Calculated properties

## elementary step cyclo[CCHCHCHCH]* + O* -> cyclo[CCCHCHCH]* + OH* on the Mo(110) surface
r²SCAN+rVV10//rev-vdW-DF2 results
remark: the same calculation in rev-vdW-DF2 missed its lab check
activation energy relative to the separately adsorbed reactants: 1.21 eV

## gaseous SbOF, name: fluorooxoantimony
ωB97M-V without VV10//ωB97X-D3(BJ) results
permanent electric dipole moment: 4.24 D

## polar orthorhombic (Pca21) ZrO2 with uncompensated vacancies on 6.25% of the O sites, stress-free, Zr32O60 cell, single domain, axis 1 the long one and 3 along the polarization as counted from fluorite
HSE06 results
remark: not checked against measurements
stiffness coefficient C44: 88 GPa
stiffness coefficient C55: 84 GPa
stiffness coefficient C66: 123 GPa

## the reaction SiH2Br2* → SiH2Br* + Br* on Si-terminated NbSi2(10-12)
rev-vdW-DF2 results
remark: not checked against measurements
reaction energy relative to isolated adsorbed species, without coadsorbate interactions: -0.84 eV

## hydrolytic cleavage of the Si-Si bond of Si(OH)<sub>3</sub>-SiH<sub>2</sub>OH in liquid water (cluster model for Si), model with 3 extra explicit waters, reacting associatively in pure water
DLPNO-CCSD(T)/CBS//B3LYP-D4 plus ωB97M-V/SMD solvation results
remark: this method missed its lab check; in ωB97M-V/SMD it lies below a neighboring minimum, so is no barrier from that side
free energy of activation from the separated reactants to the first transition state at 25 °C (Si–O bond formation with 2 hydrogen transfers): 97.0 kJ mol⁻¹
Gibbs energy ΔG of transition state 2 (transfer of hydrogen) relative to the infinitely separated reactants at 25 °C: 94.4 kJ mol⁻¹

## the gas-phase ion-pair formation e⁻ + AlMe2Et → AlMeEt⁺ + CH3⁻ + e⁻
B2GP-PLYP-D3(BJ)//ωB97X-D3(BJ) results
remark: not checked against measurements
thermochemical threshold E<sub>th</sub>(0 K): 9.52 eV

## amorphous SiO<sub>2</sub> with a methylated surface, used as a model of SiOCH, having 2.8 Si-CH<sub>3</sub> and 1.4 OH per square nanometer, tricarbonyl(trimethylenemethane)ruthenium adsorbed on a full inhibitor layer of (dimethylamino)trimethylsilane (bound by SiMe3(NMe2) + H* → SiC3H9* + C2H7N; 0.7 per nm²), 1.45 nm² surface unit cell
transition-state theory on HSE06-D3(BJ)//r²SCAN+rVV10 results
remark: not checked against measurements; one patch of a glass that a learned potential made; the slab may have a lower form; with estimated vibrations
150 °C rate constant for desorption as the intact molecule, as log10(k/s⁻¹): 11.5
250 °C rate constant for desorption as the intact molecule, as log10(k/s⁻¹): 12.6

## polar Pca2₁ phase of ZrO<sub>2</sub> with 9.38 cat.% Ge, fully relaxed Zr<sub>29</sub>Ge<sub>3</sub>O<sub>64</sub> supercell, one special quasi-random structure
LDA results
remark: not checked against measurements; the polar phase is strongly distorted
calculated E<sub>g</sub> (counting any defect levels): 3.80 eV

## amorphous phase of InGaZnO<sub>4</sub> (3 K/ps quench), O atom (bonded to 1 In and 2 Ga; 3.32 Å from the defect) at interstitial H (charge -1; as a hydroxyl; nearest metals Ga at 2.4 Å, Ga at 2.5 Å, Zn at 2.5 Å, Ga at 2.8 Å and In at 2.8 Å)
LAK on r²SCAN geometries results
remark: such values missed their lab check; a learned potential made the glass; the structure isn't a minimum in HSE06; metals trap two of the electrons, and in HSE06 such forms are almost never as stable as charge +1; includes a lasting rearrangement of the glass
oxygen-17 quadrupolar coupling C_Q: 4.73 MHz

## rhombohedral Sb<sub>2</sub>Te<sub>3</sub>, O interstitial
r²SCAN+rVV10 with HSE06 band edges results
remark: a lower state may be missing; a further charge may be stable; this method missed its lab check
upper limit of the stable charge-state range: 0.00 e
q<sub>min</sub> (lowest stable charge state): -2 e

## SiCl<sub>2</sub>F on the Si-terminated IrSi(011) surface (axes b < a < c)
r²SCAN+rVV10//rev-vdW-DF2 results
remark: the same calculation in rev-vdW-DF2 missed its lab check; some starts fell apart, so it may be short-lived
ΔE<sub>form</sub> (ref. HF(g), SiH<sub>4</sub>(g), HCl(g), H<sub>2</sub>(g)): -4.72 eV

## the reaction Mo(OH)* → Mo* + OH* on Si-terminated Mo5Si3(110)
harmonic transition-state theory on optB88-vdW//rev-vdW-DF2 results
remark: the same calculation in rev-vdW-DF2 missed its lab check on barriers; an earlier saddle may be higher
log10 of the forward rate coefficient in s⁻¹ at 200 °C: 2.4
log10 of the forward rate coefficient in s⁻¹ at 300 °C: 4.1
log10 of the forward rate coefficient in s⁻¹ at 400 °C: 5.3
log10(k<sub>rev</sub>/s⁻¹) at 300 °C, per site at unit coverages: 11.3